Simulation summary

| Formula | System | Method | Remark | Result |
|---|---|---|---|---|
| I/Ge(100)-(2×1) with I-Ge-Ge-I dimers | etch step (*Ge)2(*GeI)GeI + HI(g) → (*Ge)(*GeI)GeI2 + *GeH (HI breaking the Ge-Ge back bond), 1.28 nm² surface cell | HSE06-D3(BJ)//r²SCAN+rVV10 | not checked against measurements | adsorption energy E_ads before reaction (negative = exothermic) -0.30 eV; ΔE (separated reactants → product) 0.86 eV; reaction energy ΔE at the best site identified (product minus isolated reactants) 0.69 eV |
| a-SiO₂ (4.1 F/nm²) | etch step (*O)2SiF2 + ClF3(g) → (*O)SiF3 + *OClF2 (ClF3 breaking the Si-O back bond; once the site has reacted with 1 HF), at the Si atom initially bonded to two F (1.56, 1.57 Å) and two O (1.60, 1.60 Å), 1.60 Å bond cleaved, 1.45 nm² surface cell | r²SCAN+rVV10 | not checked against measurements; one patch of a glass that a learned potential made; one site of one small amorphous model; the surface is metastable, as it has a lower form | adsorption energy E_ads before reaction (negative = exothermic) -0.48 eV; ΔE (separated reactants → product) -0.43 eV; reaction energy ΔE at the best site identified (product minus isolated reactants) -1.11 eV |
| Si(100)-2×1 saturated with coadsorbed NH₂ and H (one pair per dimer, all NH₂ on one side of the row) | reaction N-H* + AlCl3 → N-AlCl2* + HCl (first ligand exchange), 1.18 nm² supercell | RPBE//r²SCAN+rVV10 | not checked against measurements | adsorption energy E_ads of the reactant (negative = exothermic) -1.10 eV; reaction energy from separated reactants to separated products -0.19 eV; E_rxn at the preferred site among those considered (non-interacting reactants to non-interacting products) -0.25 eV; reaction energy ΔEr before product desorption, referenced to the separated reactants -0.23 eV; ΔE_des (gaseous product) 0.04 eV |